Formula & System & Theory & Widening of the pore, nearest-O in-plane shift away from the guest, averaged [Å] & Widening of the pore, nearest-B in-plane shift away from the guest, averaged [Å] \\
\hline
one H$_{2}$ molecule on suspended single-layer h-BN with a tetravacancy (one N plus its three neighbors) whose 6 edge atoms are substituted with O & at the top of the permeation barrier & r²SCAN+rVV10 & 0.01 & 0.01 \\